monoclinic hafnium dioxide [No. 14], In–N complex (In_Hf–N_O), charge +4, at a 3-fold site of O, C1 symmetry, local vibrational mode: the 2nd highest of 3, mainly a stretch of O-N by HSE06 at r2SCAN's lattice (remark: its lab check passed, but had no case like this; the structure may be metastable in r2SCAN) -> harmonic vibrational frequency 1313 1/cm